Simulation summary

the reaction cyclo[C(O)CCHCHCHCCHCH]* → CHCHCCHCHCHCCO* on Rh(100) by rev-vdW-DF2 (remark: not checked against measurements) → reaction energy relative to isolated adsorbed species, without coadsorbate interactions -1.16 eV
decomposition of adsorbed CCHCHCC to adsorbed CHCHCC and adsorbed atomic carbon on Al/Ru-terminated RuAl(110) by rev-vdW-DF2 (remark: not checked against measurements) → reaction energy relative to isolated adsorbed species, without coadsorbate interactions 0.17 eV